{"formula": "Ba2Au4Zn3Ga", "sg": "P-4m2, no. 115", "case": "+1.5% (001) biaxial strain", "xc": "MACE-MPA-0 (machine-learned potential)", "energy relative to the unstrained cell [meV/atom]": 1.506, "mean in-plane stress, positive in tension [GPa]": 0.695}
{"formula": "enargite-type copper selenophosphate", "case": "(001) in-plane biaxial strain of -3%, no out-of-plane cell relaxation", "xc": "DFT (PBEsol)", "energy relative to the unstrained cell [meV/atom]": 20.95, "mean in-plane stress, positive in tension [GPa]": -5.831}
{"formula": "CaTiGe2O7", "sg": "C2", "case": "+1% biaxial strain in the (001) plane, other dimensions held", "xc": "DFT (r2SCAN)", "energy relative to the unstrained cell [meV/atom]": 1.964, "mean in-plane stress, positive in tension [GPa]": 2.985}
{"formula": "ordered Hf0.5Ti0.5Rh3", "sg": "P4/mmm, no. 123", "case": "-2.4% (001) biaxial strain", "xc": "DFT (r2SCAN)", "remark": "doubtful", "energy relative to the unstrained cell [meV/atom]": 20.57}
{"formula": "10H-zinc sulphide", "case": "strained +2.25% in shear between [11-20] and [1-100]", "xc": "PET-OMAD-S (machine-learned potential)", "energy relative to the unstrained cell [meV/atom]": 1.006, "shear stress [GPa]": 0.744}
{"formula": "La2Au2CuPt3", "sg": "Cm", "case": "+1.2% biaxial strain in the (001) plane", "xc": "DFT (r2SCAN)", "energy relative to the unstrained cell [meV/atom]": 2.208, "mean in-plane stress, positive in tension [GPa]": 1.510}
{"formula": "Zn3Al2S5Se", "sg": "R3, no. 146", "case": "+3% (0001) biaxial strain", "xc": "PET-OMat-S (machine-learned potential)", "energy relative to the unstrained cell [meV/atom]": 11.67, "mean in-plane stress, positive in tension [GPa]": 2.652}
{"formula": "ZrCoSi", "sg": "Pnma, no. 62", "case": "+1.2% (010) biaxial strain", "xc": "SevenNet-0 (machine-learned potential)", "energy relative to the unstrained cell [meV/atom]": 2.279, "mean in-plane stress, positive in tension [GPa]": 2.006}